DFT results

We ran r2SCAN+U on KCaCrF6 (space group R3) and found that its calculated band gap E$_{g}$ is 4.3 eV.
When Cs$_{3}$AuSn$_{2}$Sb$_{2}$ (space group Cmm2, no. 35) is calculated with DFT-HSE06, the calculated band gap E$_{g}$ is 1.6 eV.
When LiGaTe$_{2}$ (space group Pna2$_{1}$, no. 33) is calculated with DFT-HSE06, the calculated band gap E$_{g}$ is 2.4 eV. As measured, LiGaTe2 (chalcopyrite, I-42d) has a band gap of 2.41 eV (single crystal, 298 K).
We ran r2SCAN+U on CuMg$_{4}$Ni$_{2}$O$_{8}$ (space group P$\bar{1}$, no. 2) and found that its calculated band gap E$_{g}$ is 0.3 eV.
We ran DFT-HSE06 on HoSeF (space group Pnma, no. 62) (remark: 4f levels left out) and found that its calculated band gap E$_{g}$ is 3.8 eV.
When NaMnGeF$_{7}$ (space group Pnn2, no. 34) is calculated with DFT-r2SCAN, the calculated band gap E$_{g}$ is 3.2 eV.
We ran DFT-r2SCAN on MgNb$_{2}$Ni$_{3}$Sn$_{3}$ (space group I$\bar{4}$m2, no. 119) and found that its calculated band gap E$_{g}$ is 0.0 eV.
We ran DFT-r2SCAN on CdIrF$_{6}$ (space group R$\bar{3}$, no. 148) and found that its calculated band gap E$_{g}$ is 0.5 eV.
When KSbSe2 (space group C2/c) is calculated with DFT-HSE06, the calculated band gap E$_{g}$ is 1.7 eV.
We ran r2SCAN+D4 on C$_{2}$S$_{2}$Cl$_{4}$ (space group P2$_{1}$/c, no. 14) and found that its calculated band gap E$_{g}$ is 3.2 eV.
We ran r2SCAN+D4 on TaTeBr$_{3}$ (space group P2/c, no. 13) and found that its calculated band gap E$_{g}$ is 1.1 eV.
When K$_{3}$Al$_{2}$F$_{9}$ (space group P4/mmm, no. 123) is calculated with DFT-r2SCAN, the calculated band gap E$_{g}$ is 6.4 eV.
When MgSO4 (space group I-4) is calculated with DFT-HSE06, the calculated band gap E$_{g}$ is 7.5 eV.
We ran DFT-HSE06 on K$_{2}$CdSnTe$_{4}$ (space group I$\bar{4}$2m, no. 121) and found that its calculated band gap E$_{g}$ is 1.4 eV.
We ran DFT-r2SCAN on KLiSiF6 (space group Cmc21) and found that its calculated band gap E$_{g}$ is 8.5 eV.
When KAgBr$_{4}$ (space group P2$_{1}$/c, no. 14) is calculated with r2SCAN+rVV10, the calculated band gap E$_{g}$ is 0.9 eV.